Calculated properties

Within LAK on r2SCAN geometries, InGaZnO4:Ta (R3m, 25% substitution on the In site, [Ta] = 3.1×10²¹ cm⁻³) (Ga and Zn ordered into separate layers, periodic impurities in the neutral charge state, lattice vectors from r2SCAN before doping, SOC off) (remark: the same calculation in HSE06 missed its lab check) is found to have a computed doping-induced band gap change between the host-like band edges of -0.001 eV. Within HSE06 on r2SCAN geometries, Sb-substituted SiGe (F-43m, 3.12% Sb occupancy on the Ge site, 7.3×10²⁰ cm⁻³) (ordered alloy supercell, periodic charge-neutral doping, pristine r2SCAN lattice constants, SOC not included) (remark: this method missed its lab check) is found to have a computed doping-induced band gap change between the host-like band edges of -0.030 eV. P-4m2 Si3Ge doped with 1.5×10²¹ cm⁻³ As (12.5% of the Ge sites) (ordered alloy supercell, periodic charge-neutral doping, pristine r2SCAN lattice constants, SOC not included) was studied in r2SCAN meta-GGA (remark: the same calculation in HSE06 missed its lab check), where its computed doping-induced band gap change between the host-like band edges equals -0.099 eV. InAs (F-43m) with B on 3.12% of the In sites (5.6×10²⁰ cm⁻³) (periodic array of neutral dopants, at the undoped r2SCAN+rVV10 lattice, no spin-orbit coupling) was studied in LAK on r2SCAN geometries (remark: the same calculation in HSE06 missed its lab check), where its computed doping-induced band gap change between the host-like band edges equals -0.144 eV. Within TASK on r2SCAN geometries, Si3Ge (P-4m2) with N on 6.25% of the Ge sites (7.5×10²⁰ cm⁻³) (ordered alloy, periodic array of neutral dopants, at the undoped r2SCAN lattice, site symmetry m, no spin-orbit coupling) (remark: not checked against measurements; another form is close in energy, and other methods may prefer it; other states lie between the host-like edges) is found to have a computed doping-induced band gap change between the host-like band edges of 0.060 eV. Ga-site-doped InGaZnO4 (R3m, Sn/(Sn + Ga) = 4 at.%, N_Sn = 4.9×10²⁰ cm⁻³) (Ga and Zn ordered into separate layers, periodic impurities in the neutral charge state, lattice vectors from r2SCAN before doping, SOC off) was studied in LAK on r2SCAN geometries (remark: the same calculation in HSE06 missed its lab check), where its computed doping-induced band gap change between the host-like band edges equals -0.062 eV. Within r2SCAN meta-GGA, C-doped Si (Fd-3m, 9.2×10²⁰ cm⁻³, 1.85 at.% substitutional C) (non-SOC calculation, ordered array of neutral impurities, host at its undoped r2SCAN lattice constants) (remark: the same calculation in HSE06 missed its lab check; other states lie between the host-like edges) is found to have a computed doping-induced band gap change between the host-like band edges of -0.015 eV. tungsten-doped SnO2 (space group P42/mnm) with 4.17% of the tin substituted (1.1×10²¹ dopant atoms/cm³) (non-SOC calculation, ordered array of neutral impurities, host at its undoped r2SCAN lattice constants) was studied in r2SCAN meta-GGA (remark: the same calculation in HSE06 missed its lab check; dopant states pin the Fermi level, so the carrier count is an estimate), where its computed doping-induced band gap change between the host-like band edges equals 0.138 eV. Within r2SCAN meta-GGA, SiGe (F-43m) with In on 3.12% of the Ge sites (7.3×10²⁰ cm⁻³) (ordered alloy, periodic array of neutral dopants, at the undoped r2SCAN lattice, no spin-orbit coupling) (remark: the same calculation in HSE06 missed its lab check) is found to have a computed doping-induced band gap change between the host-like band edges of -0.104 eV. N-substituted SiGe (F-43m, 1.56% N occupancy on the Si site, 3.7×10²⁰ cm⁻³) (ordered alloy supercell, periodic charge-neutral doping, pristine r2SCAN lattice constants, SOC not included) was studied in LAK on r2SCAN geometries (remark: not checked against measurements), where its computed doping-induced band gap change between the host-like band edges equals 0.044 eV. InGaZnO4:H (R3m, 6.25% substitution on the O site, [H] = 3.1×10²¹ cm⁻³) (crystal with Ga and Zn in separate layers, periodic array of neutral dopants, site beside 1 Ga and 3 Zn, at the undoped r2SCAN lattice, no spin-orbit coupling) was studied in HSE06 on r2SCAN geometries (remark: this method missed its lab check), where its computed doping-induced band gap change between the host-like band edges equals 0.348 eV. Within TASK on r2SCAN geometries, 4H-SiC:Sb (P63mc, [Sb] = 3.0×10²¹ cm⁻³, 6.25% of Si sites) (neutral dopant in a periodic supercell, quasi-cubic site with 4 C neighbors, undoped r2SCAN lattice parameters, 3m site symmetry, without SOC) (remark: the same calculation in HSE06 missed its lab check; another form is close in energy, and other methods may prefer it) is found to have a computed doping-induced band gap change between the host-like band edges of -0.165 eV. 2H-MoS2 (P63/mmc) with Nb on 2% of the Mo sites (3.7×10²⁰ cm⁻³) (bulk layered crystal, periodic array of neutral dopants, at the undoped r2SCAN+rVV10 lattice, no spin-orbit coupling) was studied in TASK on r2SCAN+rVV10 geometries (remark: the same calculation in HSE06 missed its lab check; the band edge that is followed isn't the host's outermost in this method), where its computed doping-induced band gap change between the host-like band edges equals -0.031 eV. Within TASK on r2SCAN geometries, InP (F-43m) with Si on 3.12% of the In sites (6.1×10²⁰ cm⁻³) (periodic array of neutral dopants, at the undoped r2SCAN+rVV10 lattice, no spin-orbit coupling) (remark: the same calculation in HSE06 missed its lab check) is found to have a computed doping-induced band gap change between the host-like band edges of -0.100 eV. Zn-substituted InAs (F-43m, 3.7% Zn occupancy on the In site, 6.6×10²⁰ cm⁻³) (periodically arranged neutral impurities, cell dimensions from r2SCAN+rVV10 for the undoped crystal, no spin-orbit interaction) was studied in r2SCAN meta-GGA (remark: the same calculation in HSE06 missed its lab check), where its computed doping-induced band gap change between the host-like band edges equals 0.005 eV. Bi-doped Ge (Fd-3m, 8.1×10²⁰ cm⁻³, 1.85 at.% substitutional Bi) (periodic dopants in charge state q = 0, undoped lattice parameters from r2SCAN, w/o SOC, CB edge taken as E_c(L)) was studied in TASK on r2SCAN geometries (remark: the same calculation in HSE06 missed its lab check; the band edge that is followed isn't the host's outermost in this method), where its computed doping-induced band gap change between the host-like band edges equals -0.065 eV.